DFT results

DFT-HSE06 predicts that Mg7In (P-6m2) has a calculated band gap of 0.00 eV.